## 1T-Te2Ti (space group P-3m1)
the Boltzmann equation for a metal (on r2SCAN's electron-phonon coupling, with PBEsol's spin-orbit correction) results
electron Drude lifetime τD at T = 300 K from r2SCAN, with spin–orbit correction if any: 10.0 fs
resistivity anisotropy ρ_max/ρ_min: 9.86
electrical resistivity due to phonon scattering at 300 K along the least resistive direction: 67.79 micro-ohm cm